crystal & space group & functional & remark & alloy formation enthalpy from the C2/m parent compounds Zr₂VTe₆ and Hf₂VTe₆ [meV per atom] \\
\hline
HfTe₆VZr & Cm, No. 8 & HSE06+D3(BJ) & doubtful: it includes the strain energy of another functional's geometry & 0.168 \\